{"formula": "the reaction SiH4* → SiH3* + H* on Mo(110) precovered with 6.2 Br per nm²", "case": "1.12 nm² cell", "xc": "optB88-vdW//rev-vdW-DF2", "remark": "the same calculation in rev-vdW-DF2 missed its lab check on clean surfaces' barriers; an adsorbed state may be short-lived", "E_a of the reverse step, with the products adsorbed apart as the reference [eV]": 0.87}